First-principles data

Crystal & Case & Functional & Remark & Doping energy per Ga atom, β-Ga2O3 source and m-ZrO2 sink [eV per Ga] & Vacuum-level step change abs(ΔE_vac(doped) − ΔE_vac(undoped)) [eV] \\
\hline
M-phase (P21/c) ZrO2 (001) film with 6 layers of metal ions and vacuum on both sides & 2×1 cell, bare, doped with 2 Ga for Zr and 1 O vacancy per 54 Å² cell, dopants in the middle layers & r²SCAN+rVV10 & not checked against measurements; the doped film is only metastable & 0.955 & 0.07 \\